Crystal; Space group; System; Theory; Remark; Result
Sc5SbSe5; C2/m; (100) surface, 5.8 Å film; LDA; -; WF 4.04 eV
(101) Ir1 Ru2 Si3 surface; P4/mmm, tetragonal; film thickness 11.2 Å; r²SCAN+SOC; doubtful: it includes the strain energy of another functional's geometry; surface formation energy 1.61 J/m²
Ir1 Mo3; Pm-3n, cubic; Cd on the Mo site (Cd_Mo), 1/24 substitution; rev-vdW-DF2; doubtful: it includes the strain energy of another functional's geometry; substitution energy 1.49 eV
Ta2VSi2; P4/mbm; (100) surface, 6.4 Å film; PBEsol; -; surface formation energy 2.92 J/m²
Ga2 Mg4 Sr1; Cmmm, orthorhombic; -; HISS; -; calculated band gap 0.00 eV
(11-20) O3 Sc1 V1 surface; R-3, rhombohedral; film thickness 5.1 Å; r2SCAN; -; calculated band gap 0.00 eV
Mn3Co; -; (0001) film, about 8 Å thick, with Ir for the outermost Co; v2-sregTM; -; average DOS within approximately ±0.2 eV of the Fermi level 1.114 states/eV per atom
Mn1 Pt2 Se6; -; neutral Se-on-Pt antisite (Se_Pt) in a sheet, simulation box of 27 atoms; r2SCAN; -; ionization potential 5.66 eV
Tl2VF6; Fm-3m; neutral F interstitial, 36-atom cell; r2SCAN; -; largest displacement of a host atom 0.095 Å
Nb3Ge2; P4/mbm; (100) surface, 3.4 Å film; PBEsol+DMFT; -; "largest paramagnetic-state d-shell local moment at long times 0.403 μB; largest instantaneous d-electron local moment 1.809 μB; quasiparticle mass enhancement 1.231"
(100) As1 Ti1 Zr1 surface; I4/mmm, tetragonal; film thickness 7.5 Å; PBEsol; -; WF 3.77 eV
(110) Ge1 Sc5 Te4 surface; I4/m, tetragonal; film thickness 12.9 Å; r2SCAN; -; surface formation energy 0.54 J/m²
CaSnTeO6; P312; (11-20) surface, 10.6 Å film; rMS-RPBEl; -; ionization potential 6.83 eV
Mg2IrAl3; R-3m; Ag substituting for Ir, 1 in 8; LDA; -; average DOS within approximately ±0.4 eV of the Fermi level 0.367 states/eV per atom
TlCl2Br; Cm; -; HISS+SOC; -; calculated band gap 3.31 eV
Sr2PbSnO6; P21/c; (010) surface, 11.8 Å film; r2SCAN; -; ionization potential 6.28 eV
Al4 Cu1 Mo1; P4/mmm, tetragonal; Co on the Cu site (Co_Cu), 1/4 substitution; PBEsol; -; substitution energy -0.17 eV
TiNbCN; I41md; (110) surface, 9.2 Å film; r2SCAN; -; surface formation energy 3.02 J/m²
WO3; Pbcn; Hf substituting for W, 1 in 8; HSE06; -; calculated E_LUMO − E_HOMO 0.000 eV
Zr4CN; F222; -; PBEsol; -; volume per atom 16.5 Å³/atom
(110) Hg1 K1 Te1 Tl1 surface; F-43m, cubic; film thickness 11.3 Å; PBEsol; doubtful: the cells may differ in a second way, such as a distortion that only some of them made, so their differences needn't come from the stated change; E_vac − E_CBM 2.72 eV
(10-10) Ga3 Ge2 Mg3 Pt1 surface; P-62m, hexagonal; film thickness 5.8 Å; r2SCAN; -; average DOS within approximately ±0.2 eV of the Fermi level 0.319 states/eV per atom
ZrMnPt2; P4/mmm; neutral Pt vacancy, 32-atom cell; SOGGA; -; "average DOS within approximately ±0.4 eV of the Fermi level 0.597 states/eV per atom; spin polarization near E_F -75.91 %; total spin moment m_s of the cell 23.19 μB; highest spin moment of any atom 3.159 μB"
Ge2 Ru3 Sc3 Si1; P-62m, hexagonal; -; PBEsol; without LO-TO splitting; highest phonon wavenumber at q = 0 (without LO–TO splitting) 409 1/cm